According to PBE, a nanosheet of GeSSe has a cell parameter a of 3.540 Å, a nearest-neighbor distance averaged over all atoms of 2.495 Å, a separation of the outermost nuclei along the surface normal of 2.908 Å, a shortest Se nearest-neighbour distance of 2.553 Å and a distance from Se to its farthest first-shell neighbor of 2.553 Å.
At the PBEsol level, CdGeAs2 (space group Cm) shows a volume of 26 Å³/atom.
According to LDA, Ti2TaMoCo8 intermetallic (space group P3m1) has a net magnetization of 0.2 μB per atom.
According to LAK, Sn2Si3CGe4 (space group R3m) has a volume of 23 Å³/atom.
According to PET-OMat-S (machine-learned potential), RuCoNiSi6 (ruthenium cobalt nickel silicide) (space group P3m1) has a lowest zone-centre optic mode frequency (negative when imaginary) of 80.95 cm-1.
At the PBEsol level, HfSnSiGeO8 (space group Imm2) shows a harmonic mean of the directional hole effective masses of 1.504 m₀.
At the PET-OMat-S+D3(BJ) (machine-learned potential) level, Al7GaN4P4 (space group Pm) (+4.5% shear deformation between [010] and [001]) shows an elastic strain energy of 5.551 meV per atom and a shear component of the stress tensor of 2.631 GPa.
According to PBEsol, HfMoN2F2 (space group P-4m2) (cell parameters taken from HfZrN2F2) has a net magnetization of 0.3 μB per atom.
At the LDA level, Y2InGaO6 (space group P-6m2) shows a me* of 0.36 m₀.
At the PBEsol level, YSc3GaN5 (yttrium scandium gallium nitride) (space group I4mm) shows a volume of 12 Å³/atom.
According to PBEsol, ZrO2 (space group P42/nmc) has an energy relative to the fluorite phase of -20.77 meV per atom.
According to GLLB-SC, CdTe (cadmium telluride) has a calculated electronic band gap of 1.4 eV. Experimentally, it has a band gap of 1.5 eV (sphalerite, at Γ).
At the revPBE level, BeAl intermetallic (space group P-6m2) (under 8 GPa) shows an electronic DOS in a window of about ±0.2 eV centered on the Fermi energy of 0.365 states/eV per atom and an average Fermi velocity of 12.13 10⁵ m/s.
At the PET-MAD-S 1.6+D3(BJ) (machine-learned potential) level, Cu2ZnSnSe4 (space group I-42m) (+1.6% uniaxial strain along [100], other dimensions held) shows an elastic strain energy of 1.561 meV per atom and a longitudinal stress in uniaxial tension (+) or compression (−) of 1.315 GPa.
At the PBEsol level, Sc2Ta2Al3 intermetallic (space group P6/mmm) (-1% isotropic strain within the (0001) plane) shows an electronic DOS in a window of about ±0.2 eV centered on the Fermi energy of 0.580 states/eV per atom, an elastic strain energy of 3.467 meV per atom and a direction-averaged in-plane stress σip (positive for tension) of -2.973 GPa.
According to r2SCANh, ScGaO3 (scandium gallium oxide) (space group Pnma) has a calculated Eg (direct) of 5.667 eV.